Simulation summary

amorphous Ga-Zn-O with Ga:Zn = 1:5, O atom (bonded to 3 Zn; 3.45 Å from the defect) at an O vacancy (charge 0; the missing O was bonded to 4 Zn; nearest metals Zn at 1.5 Å, Zn at 1.6 Å, Zn at 2.3 Å, Zn at 2.4 Å and Zn at 3.6 Å)
functional: r2SCAN
remark: not checked against measurements; a learned potential made the glass; with the core hole its sign may differ
O 1s binding energy shift in the initial-state approximation, relative to the O mean in the pristine film: -1.06 eV
initial-state ΔBE(O 1s) vs. the same atom without the defect: -0.12 eV

amorphous In-Ga-Zn-O (In:Ga:Zn = 4:2:3), In atom (with a share of the trapped electrons; neighbours O at 2.13, 2.18, 2.19 and 2.32 Å; nearest metal In at 2.72 Å; 3.2 Å from the defect) at interstitial H (charge -1; as a hydroxyl; nearest metals Zn at 2.4 Å, Ga at 2.5 Å, Zn at 3.0 Å, In at 3.2 Å and Ga at 3.3 Å)
functional: r2SCAN
remark: a learned potential made the glass; it may ionize in a larger cell; metals trap two of the electrons, and in HSE06 such forms are almost never as stable as charge +1; includes a lasting rearrangement of the glass
increase in s-electron count within the atomic sphere relative to the same atom without the defect: 0.17

cyclo[CCHCHCHCH] adsorbed on Si-terminated ZrSi2(021) (axes c < a < b)
functional: r2SCAN+rVV10//rev-vdW-DF2
remark: the same calculation in rev-vdW-DF2 missed its lab check
formation energy ΔEf with respect to gaseous CH4 and H2: 5.79 eV

the aqueous cleavage of the Si-Si bond of SiHF-Si on an edge of a ten-atom cage cut from silicon and capped with H, as on a (100) face (a cluster model of silicon) by water, 3 further explicit waters, in pure water, associative path
functional: ωB97M-V/SMD//B3LYP-D4
remark: this method missed its lab check
ΔE_elec of the product complex vs. separated reactants: -103.7 kJ mol⁻¹

trigonal tellurium (space group P3_121), substitutional carbon impurity
functional: r2SCAN+rVV10 with HSE06 band edges
remark: an unsure finite-size correction; a charge may not be stable; unreliable, as a larger cell changes the relaxation energy greatly; this method missed its lab check on levels
average vibrational quantum for hole capture by a center of charge -2: 16 meV

one added water molecule (whole or as two hydroxyls) in amorphous In-Ga oxide (In:Ga = 2:1), at a site beside a void where it rests at charge 0 as two hydroxyls, with O bonded to Ga at 1.91 Å, In at 2.25 Å, and O bonded to In at 2.09 Å, In at 2.13 Å
functional: DD-PBE0
remark: a learned potential made the glass; not checked against measurements, and a related check on crystals missed; one site in one model
reaction energy for dissociation of the molecule into two hydroxyls: -0.75 eV

monoclinic InGaZnO4 (IGZO) (space group P2/m), fluorine-nitrogen pair (F(O)–N(O)), Ga and Zn ordered in rows, charge +1, spin 1/2, on the O site with 2 Ga and 2 Zn at a mean 2.03 Å and the O site with 3 In and 1 Zn at a mean 2.12 Å, about Cs symmetry, nucleus: Zn with 3 O at 1.94 to 2.15 Å, 1 N at 1.95 Å and 1 F at 2.20 Å, 1.95 Å from the atom with the most spin
functional: DD-PBE0 on HSE06 geometries
remark: the isotropic part lacks core polarization
a_iso(⁶⁷Zn): -27.7 MHz
axial component (A∥ − A_iso)/2 of the ⁶⁷Zn hyperfine tensor: -1.45 MHz

beta-silicon nitride, hydrogen-hydrogen pair (H(i)–H(i)), charge 0, C3h symmetry
functional: RPBE at r2SCAN's lattice
H–H bond length at the defect: 0.736 Å

FeSi-type ruthenium monosilicide (space group P2_13), bromine incorporated on the silicon sublattice
functional: DD-RSH-CAM
shortest Br–Ru bond length, q = +1: 2.37 Å
off-center displacement of Br (charge state +1): 0.09 Å
shortest Br–Ru bond length, q = 0: 2.37 Å
off-center displacement of Br (charge state 0): 0.13 Å

otherwise chlorine-covered silicon (001)-(2×1) surface, reaction H* + H* → H2(g) (recombinative desorption) at the two atoms of one dimer (Ge-H and Ge-H), 2.36 nm² cell
functional: rev-vdW-DF2//r2SCAN+rVV10
remark: r2SCAN+rVV10 missed its lab check on barriers
forward activation energy: 2.03 eV
reverse barrier from the adsorbed products: 0.96 eV

NiSi2, A step (close-packed, with a square microfacet) on the (111) surface, fluorite structure, unreconstructed, terrace ending in a whole Si-Ni-Si layer, one layer high, from the vicinal (223) surface with terraces 15.4 Å wide, lowest-energy edge termination in PBEsol at midway chemical potentials, whose least coordinated atom is Si with 5 neighbours, stoichiometric
functional: RPBE on rescaled PBEsol geometries
remark: such dipoles came out smaller than the few measured ones
step-induced dipole moment μ per edge repeat (μ > 0 lowers the work function): -0.248 D

generalized stacking fault at half of the 1/6[11-2] displacement on (111) in a random fcc Ag0.917Cu0.083 alloy, without segregation
functional: r2SCAN
remark: rough
fault-normal expansion: 0.08 Å

methylated amorphous SiO2 with 2.8 Si-CH3/nm² and 1.4 OH/nm² (model of SiOCH), reaction [C4H12NSi]* + Ru(chd)(CO)3 → [C4H12NSi]Ru(chd)(CO)2* + CO (Ru(chd)(CO)3 = tricarbonyl(1,3-cyclohexadiene)ruthenium) at a full inhibitor layer of bis(dimethylamino)dimethylsilane (bound by SiMe2(NMe2)2 + H* → SiC4H12N* + C2H7N; 0.7 per nm²), 1.45 nm² cell, gas at 10 Pa
functional: transition-state theory on rev-vdW-DF2//r2SCAN+rVV10
remark: not checked against measurements; an unconfirmed saddle; one patch of a glass that a learned potential made; the slab may have a lower form; with estimated vibrations
log10 of the net rate per site in s⁻¹ at 150 °C, ignoring competing reactions: -17.8
log10 of the net rate per site in s⁻¹ at 250 °C, ignoring competing reactions: -14.7
log10 of the net rate per site in s⁻¹ at 350 °C, ignoring competing reactions: -12.5

gas-phase dissociative electron attachment e⁻ + TeHPh → TeH + Ph⁻
functional: ωB97M-V//ωB97X-D3(BJ)
remark: not checked against measurements
0 K thermochemical limit for the reaction: 1.52 eV

surface reaction SiCl3* → SiCl2* + Cl* on the Si-terminated PtSi(011) surface (axes b < a < c)
functional: rev-vdW-DF2
remark: this method missed its lab check
activation energy from the adsorbed reactant: 0.37 eV

monoclinic gallium oxide, aluminum-vacancy pair (Al(Ga)–V(Ga)), in the lowest form on its migration path
functional: PBEsol
remark: depends on the cell's size; a rival form or path lies close; not checked against measurements
Ω_rel for q = -3 with EF at the valence-band maximum: 1.7 Å3
relaxation volume of the defect with charge -3, electron chemical potential at the CBM: -20.3 Å3

single oxygen vacancy with 2 extra H near the amorphous SiO2/amorphous InGaZnO4 heterointerface (model 2), 0.5 Å into the amorphous SiO2 from interface 2
functional: HISS
remark: one site in one model; includes a wider rearrangement of the stack; not checked against measurements
Eb relative to 2 free H atoms (positive if bound), at fixed charge q = +2: 6.78 eV
E_bind(2 H) referenced to free atoms, positive for binding, at EF = EC of a-InGaZnO4: 6.20 eV

isolated slab with 2 metal-atom layers built from bulk P42/nmc ZrO2 in the (110) orientation, indexed on a 3.6 × 3.6 × 5.2 Å cell, in-plane lattice relaxed, with areas as cut, bare, held to its symmetry
functional: r2SCAN+rVV10
remark: not checked against measurements; the film left that phase as it relaxed, and what it became depends on the search
mean bond distance from surface O to its 4 nearest-neighbor cations: 2.38 Å
avg. Bader charge of surface O (CN = 4): -1.38 e

Ru adatom on Ag(111), unreacted with the surface
functional: r2SCAN+rVV10
remark: this method missed its lab check
energy gain on adsorption of an isolated atom, E(slab) + E(free atom) − E(adatom/slab): 2.68 eV

Cu self-diffusion along the coincidence interface of Cu(111) with C-terminated 3C-SiC(-1-1-1), matched at 13:9 surface cells, rotated by 13.9°, SiC strained by -1.4% and -1.4%
functional: r2SCAN
remark: this method missed its lab check; an idealized interface
Arrhenius activation energy for diffusion along [-101], including any point-defect formation term: 1.13 eV
Arrhenius activation energy for diffusion along [1-21], including any point-defect formation term: 1.13 eV

orthorhombic ScRuSi
functional: r2SCAN + SOC
remark: not checked against measurements
squared Drude plasma frequency (ħω_p)² along a: 5.29 eV²
b-axis Drude plasma energy squared: 15.8 eV²
squared Drude plasma frequency (ħω_p)² along c: 10.3 eV²

gas-phase dissociative ionization e⁻ + NbEtCl4 → NbCl4⁺ + C2H5 + 2 e⁻
functional: r2SCAN-D4//ωB97X-D3(BJ)
remark: not checked against measurements
0 K thermochemical limit for the reaction: 9.10 eV

4H-silicon carbide, tin–vacancy pair moving on the silicon sublattice, path: the lowest for long-range travel within one plane, charge -2
functional: HSE06
remark: a rival form or path lies close; not checked against measurements
volume of migration, defined as +∂Em/∂p: -1.3 Å3

the Σ29 (520)[001] symmetric tilt grain boundary in bcc W
functional: PBEsol
remark: the same calculation in r2SCAN missed its lab check
grain boundary energy per unit area: 2.705 J m⁻²

reaction CH2CHCH2* → CH2CH* + CH2* on Ni-terminated δ-Ni2Si(100) (axes b < a < c)
functional: optB88-vdW//rev-vdW-DF2
remark: the same calculation in rev-vdW-DF2 missed its lab check
activation energy from the adsorbed reactant: 1.28 eV

H2O + GeH2(OH)(GeH3) → GeH4 + GeH2(OH)2 (in water), undissociated molecules at 1 mol/L in pure water, no explicit solvent
functional: PBE0-D3(BJ)/SMD//B3LYP-D4
remark: checked against only a few measurements
ΔG at 25 °C: -7.9 kJ mol⁻¹

layered hexagonal phase of GaN with germanium on 18.8% of the cation sites and a compensating cation-vacancy concentration of 6.25% of those sites, constrained to stay flat, stress-free, one quasi-random Ga36Ge9N48 cell
functional: HSE06 on r2SCAN+rVV10 geometries
remark: not checked against measurements
total energy relative to the wurtzite structure: 399.8 meV per formula unit

the reaction CH3O* → CH3* + O* on Al/Ni-terminated NiAl(110)
functional: harmonic transition-state theory on rev-vdW-DF2
remark: this method missed its lab check on barriers
log10 of the forward rate constant in s⁻¹ at 200 °C: -1.7
log10 of the forward rate constant in s⁻¹ at 300 °C: 0.9
log10 of the forward rate constant in s⁻¹ at 400 °C: 2.7
log10 of the reverse reaction rate per site in s⁻¹ at unit coverages and 300 °C: -1.4

isolated slab with 8 metal-atom layers built from bulk ferroelectric Pca21 HfO2 in the (011) orientation, polar axis c, with 1 HF taken up on each face per 37 Å² cell
functional: LDA on r2SCAN+rVV10 geometries
remark: not checked against measurements; it may have no barrier to the lower form; sensitive to the arrangement of H; only metastable
vacuum level step across the film (positive-polarization side minus negative-polarization side): -2.06 eV

a Ga vacancy with added 3 H near the interface of amorphous HfO2 on amorphous InGa3Zn2O8, 3.0 Å into the amorphous InGa3Zn2O8 from interface 1
functional: HSE06
remark: one site in one model
net spin moment, q = +3: 1 μB
Hirshfeld spin population of the most spin-polarized atom, O, charge state +3: 0.48 μB

CF2C(O)CHC(CF)O* dissociation to CC(O)CHC(CF2)O* + F* at the (111) surface of copper
functional: RPBE//rev-vdW-DF2
remark: not checked against measurements
surface reaction energy ΔE, each adsorbate in its own cell: -0.17 eV

hexagonal Zr (zirconium) (space group P6_3/mmc), γ-line for a rigid shift of 1/3[1-100] on the (0001) plane, under 2% compressive biaxial strain in the plane
functional: r2SCAN
remark: not checked against measurements
unstable stacking fault energy γ_usf with relaxation only normal to the slip plane: 329 mJ/m²
fractional slip displacement at the energy maximum, relaxed only along the plane normal: 0.7
ideal shear strength (atoms relaxed only normal to the slip plane): 3.62 GPa
generalised stacking fault energy at complete slip, with relaxation restricted to the normal direction: 268 mJ/m²